Calculated properties

## SrNi2In2 [C2/m]
PET-OMat-S (machine-learned potential) results
shear modulus (Hill average): 24.52 GPa
Young's modulus (Hill average): 64.06 GPa
Poisson's ratio (Hill average): 0.306
longitudinal speed of sound in a polycrystal: 3.643 km/s
transverse speed of sound in a polycrystal: 1.925 km/s
elastic Debye temperature: 229.3 K

## tetragonal CsAuBr3 perovskite [I4/mmm], -0.8% biaxial strain in the (001) plane
revTPSS results
mean electron mass: 0.16 m_e